Calculated properties

The magnesium-silicon pair (Mg_Hf–Si_Hf) in orthorhombic hafnium(IV) oxide (HfO₂) (Pca2₁) (charge -1, spin 1/2, about C1 symmetry, nucleus: O with 1 Si at 1.75 Å and 1 Hf at 2.44 Å, with the most spin) was studied in HSE06 (remark: this charge is never the stable one; the electron may be partly the host's own), where its isotropic ¹⁷O hyperfine constant A_iso equals -50.3 MHz, its ¹⁷O dipolar hyperfine coupling T (A∥ = a_iso + 2T) equals -116 MHz, its quadrupolar coupling constant χ of oxygen-17 equals -11.3 MHz, its asymmetry parameter η equals 0.85, its ∫(ρ↑ − ρ↓) dV over the atom's Voronoi cell equals 0.737 electrons and its s-projected spin magnetization within the atom's PAW sphere equals 0.012 electrons. Within r2SCAN on HSE06 geometries, the strontium-tantalum pair (Sr_Hf–Ta_Hf) in hafnium zirconate (HfZrO₄) (Pc) (polar orthorhombic phase, Hf and Zr in alternate (001) planes, charge -2, spin 1/2, about C1 symmetry, nucleus: O with 1 Ta at 2.02 Å, 2 Zr at 2.09 to 2.19 Å and 1 Sr at 2.48 Å, 2.02 Å from the atom with the most spin) (remark: in a test radical the isotropic part was over 25% off the all-electron value) is found to have an isotropic ¹⁷O hyperfine constant A_iso of 0.65 MHz and a ¹⁷O dipolar hyperfine coupling T (A∥ = a_iso + 2T) of -2.07 MHz. The magnesium-zirconium pair (Mg_Al–Zr_Al) in corundum (aluminum(III) oxide) (charge +1, spin 1/2, about C1 symmetry, nucleus: O with 3 Al at 1.84 to 2.02 Å and 1 Mg at 2.37 Å, with the most spin) was studied in r2SCAN on HSE06 geometries (remark: in a test radical the isotropic part was over 25% off the all-electron value), where its isotropic ¹⁷O hyperfine constant A_iso equals -74.1 MHz and its ¹⁷O dipolar hyperfine coupling T (A∥ = a_iso + 2T) equals -83.4 MHz. The tantalum-hydrogen pair (Ta_Zr–Hᵢ) in m-zirconium(IV) oxide (charge +1, spin 1/2, about C1 symmetry, nucleus: O with 1 H at 1.92 Å, 1 Ta at 2.06 Å and 2 Zr at 2.10 to 2.17 Å, 2.06 Å from the atom with the most spin) was studied in DD-PBE0 on HSE06 geometries (remark: this charge is never the stable one), where its isotropic ¹⁷O hyperfine constant A_iso equals 3.80 MHz, its ¹⁷O dipolar hyperfine coupling T (A∥ = a_iso + 2T) equals -3.11 MHz, its quadrupolar coupling constant χ of oxygen-17 equals -1.69 MHz and its ∫(ρ↑ − ρ↓) dV over the atom's Voronoi cell equals 0.036 electrons.